{"formula": "β-CdUO₄", "xc": "Boltzmann equation in PBEsol", "PBEsol mean lattice thermal conductivity κL at 300 K [W/(m·K)]": 8.80}
{"formula": "Ba1 N2 Th1", "sg": "P6₃/mmc", "case": "temperature: 300", "xc": "Boltzmann equation in PBEsol", "PBEsol mean lattice thermal conductivity κL at 300 K [W/(m·K)]": 4.34}
{"formula": "chalcopyrite ZnSiAs2", "sg": "I-42d", "case": "temperature: 300", "xc": "Boltzmann equation in PBEsol", "PBEsol mean lattice thermal conductivity κL at 300 K [W/(m·K)]": 19.3, "measured": "thermal conductivity 0.14 W/(cm K) (300 K)"}
{"formula": "delafossite AgRhO₂", "sg": "R3̄m", "xc": "Boltzmann equation in PBEsol", "PBEsol mean lattice thermal conductivity κL at 300 K [W/(m·K)]": 55.68}